Sb2O6S (P21212, no. 18) / r2SCAN+rVV10 / E_exfol: 22.4 meV Å⁻² / E_exfoliation: 67 meV atom⁻¹ / IE (monolayer): 6.89 eV / χ (monolayer): 2.13 eV
ZnCaBaP2 (Cmc21, no. 36), Va_P, site 4a at 0 0.45 0.51 / r2SCAN+rVV10 with HSE06 band edges (remark: further charges may be stable) / zero-phonon line energy E_ZPL for capture of an electron by the defect with charge +2: 0.73 eV / E_rel (e⁻ capture at q = +2): 0.30 eV / mean phonon energy ħω for electron capture at q = +2: 20 meV / lower bound to the Huang-Rhys S factor for electron capture at a centre in charge state +2: 14.9 / classical electron capture barrier for charge state +2: 0.16 eV / vertical emission energy for radiative electron capture by the +2 state: 0.43 eV
aluminum nitride, In interstitial migration, q = +3 / RPA+ on HSE06's orbitals (remark: r2SCAN's barrier changed by +0.38 eV from the smaller supercell to the larger, so it may not be converged in the cell's size; In r2SCAN a form with the displaced host atom further from the guest, or the host further rearranged, lies up to 0.3 eV below the lowest compact form; r2SCAN's value in the smaller cell, where this and the later corrections are taken, differs from the larger cell's by 0.31 eV; this method missed its lab check) / ΔEm for migration in the (0 0 1) plane: 2.01 eV
3C-silicon carbide, vanadium interstitial migration, q = 0, unpaired electrons: 5 / RPA+ on r2SCAN's orbitals (remark: In r2SCAN, at the highest saddle, a mostly filled level lies 0.13 eV above the host's conduction edge, so with that method's gap the defect may not hold this charge there; If the spin changes on the way, to 3 unpaired electrons, the barrier in r2SCAN could be as low as 2.88 eV; If the spin changes on the way, to 3 unpaired electrons, the barrier in HSE06 could be as low as 2.90 eV; If the spin changes on the way, to 1 unpaired electrons, the barrier in r2SCAN in the smaller cell could be as low as 3.09 eV; this method missed its lab check) / migration energy Em for 3D transport: 3.76 eV
GeO2, N migration by the interstitial mechanism, α-quartz, charge +3 / RPA+ on r2SCAN's orbitals (remark: this method missed its lab check) / ΔEm ([0 0 1] direction): 1.27 eV
KNa2YSi6O15 (Imma), self-trapped electron / r²SCAN (remark: no self-trapped carrier was found) / energy gain of the trapped state over the delocalized state: 0.00 eV
zirconium silicate (I41/amd, no. 141), La_Zr–N_O / HSE06 (remark: La_Zr–N_O(+4) may not be converged; the host may rearrange around La_Zr–N_O(+4); N_O(+5) can rearrange into a lower defect; N_O(+5) may not be converged; the host may rearrange around N_O(+5)) / association energy (positive if bound) for La_Zr[-] + N_O[5+] → (La_Zr-N_O)[4+]: 1.26 eV
MgGa2SiN4 (I-42m), C on N's site, in the growth that favours it most / r2SCAN with HSE06 band edges / E_form (EF at midgap): 2.45 eV